First-principles data

* tantalum arsenide (TaAs) (I4_1md), freestanding 0.59 nm (001) film, asymmetric slab of 4 atomic layers, Ta-terminated top surface: PBEsol on rescaled r2SCAN geometries (remark: this method missed its lab check on elements' work functions) average work function of the top and bottom surfaces 4.44 eV
* the reaction AlHCl2* → AlHCl* + Cl* on Al-terminated θ-CuAl2(001): optB88-vdW//rev-vdW-DF2 (remark: this method puts whole depositions too far uphill) ΔrE for separately adsorbed species -0.02 eV
* Ag (Fm-3m), free-standing 1.16 nm thick (110) film, 8 atomic layers: PBEsol on rescaled r2SCAN geometries density of states at the Fermi level 0.302 states/(eV atom)
* the second intermediate in the aqueous cleavage of the Si-O bond of SiF3-OSi(OH)F2 (a cluster model of SiO2) by HF with H3O⁺, 3 further explicit waters, etchant at 1 mol/L, its parts already together, associative path; at this point: adduct: ωB97M-V/SMD//B3LYP-D4 Si(central)–O(leaving) Wiberg index 0.57, partial charge on the central Si from IAO population analysis 1.99 e, partial charge on the leaving oxygen from intrinsic atomic orbital analysis -1.02 e
* 4H-SiC(0001) surface with one OH bonded to each topmost Si atom, Al atom (bonded to 3 Cl, and to 3 O of the surface) of intact adsorbed AlCl3, adsorbate coverage of 1.02 per nm²: PBEsol ΔSCF on r2SCAN+rVV10 geometries (remark: not checked against measurements; an idealized termination) Al 2p3/2 binding energy shift relative to Al bonded to 3 Cl in gas-phase AlCl3 -2.92 eV
* an isolated pair of neutral Y and W atoms, lowest electronic state found, classical scattering by the repulsive part of the potential, by centre-of-mass energy: scalar-relativistic CCSD(T) (remark: not checked against measurements; less sure, as one determinant describes the pair poorly) transport cross section at 100 eV 4.89 Å², transport cross section at 300 eV 3.23 Å², transport cross section at 1000 eV 1.86 Å²
* β-Si3N4 (P63/m), P on Si's site next to P on Si's site, charge 0, atom: N with 1 P at 1.54 Å and 1 Si at 1.67 Å, 1.5 Å from the defect: r²SCAN net Bader charge on N in the ground state -2.13 e, shift in the QTAIM atomic charge of N from its value in the defect-free crystal 0.18 e
* clean (110) surface of tungsten, reaction AlMe3 → C3H8Al* + H* (by C-H scission; AlMe3 = trimethylaluminium) at a full inhibitor layer of acetic acid (bound by AcOH → C2H3O2* + ½ H2; 7.4 per nm²), less one molecule per cell,, 1.48 nm² supercell, gas pressure 10 Pa: transition-state theory on optB88-vdW//r2SCAN+rVV10 (remark: not checked against measurements; the inhibitors move aside, over an unknown barrier; with estimated vibrations) Arrhenius activation energy at 250 °C, relative to the adsorbed state 0.76 eV, log10 of the rate constant from the adsorbed state in s⁻¹ at 250 °C 5.8, log10 kr (reverse reaction, kr in s⁻¹) at 250 °C 6.8, decadic logarithm of the reaction probability per incident molecule at 250 °C -11.9
* amorphous HfO2 with 6.7×10¹⁴ OH/cm², reaction O-H* + HfCpCl3 → O-HfCl3* + CpH (HfCpCl3 = trichloro(cyclopentadienyl)hafnium) at a full inhibitor layer of bis(dimethylamino)dimethylsilane (bound by SiMe2(NMe2)2 + H* → SiC4H12N* + C2H7N; 1.7 per nm²), less one molecule per cell,, 1.19 nm² supercell, gas pressure 10 Pa: transition-state theory on optB88-vdW//r2SCAN+rVV10 (remark: not checked against measurements; a higher saddle may lie on the way; an unconfirmed saddle; includes a rearrangement of the surface; one patch of a glass that a learned potential made; other bonds change too; with estimated vibrations) log10 of the site-normalised net rate (s⁻¹) at 150 °C, parallel reactions not considered 4.1, log10 of the site-normalised net rate (s⁻¹) at 250 °C, parallel reactions not considered 4.0, log10 of the site-normalised net rate (s⁻¹) at 350 °C, parallel reactions not considered 3.5
* V3Al (Pm-3n): r2SCAN+rVV10//rev-vdW-DF2 (remark: has imaginary modes) ΔHf -0.17 eV per atom
* the gas-phase reaction CoCp(CO)(py) → CoCp(py) + CO, py: pyridine: a collision-limit estimate on ωB97M(2)//PBE0-D3(BJ) (remark: not checked against measurements; a ground state's spin is unsure) maximum possible log10 k∞ at 200 °C, k∞ in s⁻¹ 3.7, maximum possible log10 k∞ at 300 °C, k∞ in s⁻¹ 6.0, maximum possible log10 k∞ at 400 °C, k∞ in s⁻¹ 7.7
* B at the (11-22)[1-100] symmetric tilt grain boundary in hcp Ru, interstitial, 4.23 solute atoms per nm²: r2SCAN + Landauer transport (remark: this method missed its lab check on pure metals' clean boundaries; may not be converged) additional specific resistance due to the solute 0.014 fΩ m², ASR (area-specific resistance) 0.406 fΩ m², mean probability of electron backscattering at the interface 40.5 %, area-normalised Landauer conductance, G/A 0.9985 ×10¹⁵ S/m²
* gaseous RuBr3: r2SCAN-D4//PBE0-D3(BJ) energy of the sextet relative to the quartet 22.3 kJ/mol, energy of the doublet relative to the quartet 48.5 kJ/mol
* wz-GaN:Zn,Mo with 12.5% Zn and 4.17% Mo as percentages of all cation sites, fully relaxed, single Ga40Zn6Mo2N48 SQS, single domain: r²SCAN (remark: not checked against measurements) second-order elastic constant C11 326 GPa, second-order elastic constant C12 128 GPa, second-order elastic constant C13 95 GPa, second-order elastic constant C33 342 GPa, second-order elastic constant C44 85 GPa
* the gas-phase reaction SEt2 → SHEt + C2H4: CCSD(T)//PBE0-D3(BJ) (remark: not checked against measurements) reaction enthalpy change, ΔH_rxn (298 K) 88.1 kJ/mol
* oxygen vacancy near the a-HfO2/a-InGaZnO4 interface, 2.4 Å into the amorphous InGaZnO4 from interface 1, total charge +1, reaction: H in the O vacancy → the vacancy + H on a nearby anion: r2SCAN + harmonic transition-state theory (remark: one path at one site in one model; the products have a lower arrangement; only H's modes are counted; no tunnelling; not checked against measurements) reverse H/D kinetic isotope effect at 125 °C 4.5, reverse H/D kinetic isotope effect at 400 °C 2.5
* amorphous-phase InGaZnO4, O atom (bonded to 1 In and 2 Ga; 3.04 Å from the defect) at interstitial H (charge -1; as a hydroxyl; nearest metals Ga at 2.4 Å, Ga at 2.6 Å, Zn at 2.9 Å, In at 2.9 Å and Zn at 3.0 Å): r²SCAN (remark: such values missed their lab check; a learned potential made the glass; it may ionize in a larger cell; metals trap two of the electrons, and in HSE06 such forms are almost never as stable as charge +1; includes a lasting rearrangement of the glass) electric quadrupole coupling constant C_Q of the O-17 nucleus 5.06 MHz, electric field gradient asymmetry parameter 0.15
* TaNCl* → TaCl* + N* on ε-TaN(10-11) (N-terminated): harmonic transition-state theory on RPBE//rev-vdW-DF2 (remark: the saddle has no imaginary mode on a rigid slab) log10 of the forward rate coefficient in s⁻¹ at 200 °C -1.4, log10 of the forward rate coefficient in s⁻¹ at 300 °C 1.1, log10 of the forward rate coefficient in s⁻¹ at 400 °C 2.9, lg(k_rev/s⁻¹) at 300 °C, site-normalised, unit coverages 8.2
* intermetallic AuAl2 (Fm-3m), random distribution of gold vacancies, 5.8 defects per 100 lattice sites, i.e. 17% of the Au sublattice, static lattice, directionally averaged: LDA + Kubo-Greenwood on PBEsol geometries (remark: not checked against measurements; spin-orbit coupling, which is left out, would probably raise it; many defects may have changed form on relaxing) residual (zero-temperature) resistivity 24.8 micro-ohm cm, ρ_res/c (c = defect concentration) 4.3 μΩ cm per % of sites
* amorphous-phase In2O3, O atom (bonded to 3 In; to 4 In without the defect; 1.98 Å from the defect) at an O vacancy (charge 0; the missing O was bonded to 4 In; nearest metals In at 1.8 Å, In at 2.2 Å, In at 2.9 Å, In at 3.0 Å and In at 3.1 Å): HSE06 on r2SCAN geometries (remark: such values missed their lab check; a learned potential made the glass; it may ionize in a larger cell; includes a lasting rearrangement of the glass) electric quadrupole coupling constant C_Q of the O-17 nucleus -3.82 MHz
* amorphous SiO2 with 4.1×10¹⁴ OH/cm², reaction O-H* + AlEt3 → O-AlEt2* + C2H6 (AlEt3 = triethylaluminium) at a full inhibitor layer of (dimethylamino)trimethylsilane (bound by SiMe3(NMe2) + H* → SiC3H9* + C2H7N; 2.8 per nm²), 1.45 nm² supercell, gas pressure 10 Pa: transition-state theory on HSE06-D3(BJ)//r2SCAN+rVV10 (remark: not checked against measurements; one patch of a glass that a learned potential made; the slab has a lower form; with estimated vibrations) log10 of the site-normalised net rate (s⁻¹) at 150 °C, parallel reactions not considered -16.1, log10 of the site-normalised net rate (s⁻¹) at 250 °C, parallel reactions not considered -13.7, log10 of the site-normalised net rate (s⁻¹) at 350 °C, parallel reactions not considered -12.0
* reaction Ti(CH3CH(CH3)O)(CH3C(CH3)O)* → Ti(CH3CH(CH3)O)* + CH3C(CH3)O* on Si-terminated C49-TiSi2(021) (axes a < c < b): rev-vdW-DF2 (remark: this method puts whole depositions too far uphill; the surface itself rearranges) ΔrE for separately adsorbed species 0.57 eV
* clean NiAl(110) surface, surface Al atom (bonded to 6 Ni and 3 Al, and to O of the adsorbate; 0.2 Å above the adsorbate-free surface's top heavy atom) beside intact adsorbed Ti(OMe)4, adsorbate coverage of 1.08 per nm²: PBEsol ΔSCF on r2SCAN+rVV10 geometries (remark: its lab check passed, but had no case like this; its calibration, in a metal, may not carry over) Al 2p3/2 binding energy (referenced to the Fermi level, calibrated to one measured line) 72.78 eV
* zinc-blende GaAs, interstitial Ru atom, charge +2, atom: As with 4 Ga at 2.49 to 2.50 Å and 1 Ru at 2.80 Å, 2.8 Å from the defect: HSE06 ΔSCF on r2SCAN geometries (remark: such values missed their lab check; one k-point can split like atoms by about 0.3 eV) As 3d core-level shift relative to the perfect crystal 0.69 eV